{"compound": "Ca3CrZr4(AsO4)8", "space_group": "I-42m", "system": "element: Cr", "method": "harmonic phonons (r2SCAN, with PBEsol+U's Born charges)", "root-mean-square displacement of Cr along one axis at 0 K by r2SCAN [Å]": 0.0509, "root-mean-square displacement of Cr along one axis at 298 K by r2SCAN [Å]": 0.114}